{"formula": "first transition state in the aqueous cleavage of the Si-Cl bond of SiCl2(OH)-Cl by OH⁻", "case": "3 further explicit waters, etchant at 1 mol/L, associative path; at this point: Si-O forms", "xc": "ωB97M-V/SMD//B3LYP-D4", "Wiberg bond order between the central Si and the leaving Cl": 0.76, "central Si atomic charge (IAO) [e]": 1.38, "IAO partial charge of the leaving chlorine atom [e]": -0.41, "forming-bond Si–O Wiberg index": 0.25}
{"formula": "Mo3Si", "sg": "Pm-3n", "case": "F trapped at a vacancy of Mo", "xc": "r2SCAN+rVV10 on rescaled r2SCAN geometries", "remark": "not checked against measurements", "base-10 logarithm of the number of vacancies per host atom needed to bind half of the fluorine atoms at 100 °C": -46.5, "base-10 logarithm of the number of vacancies per host atom needed to bind half of the fluorine atoms at 400 °C": -25.9, "base-10 logarithm of the number of vacancies per host atom needed to bind half of the fluorine atoms at 800 °C": -16.4}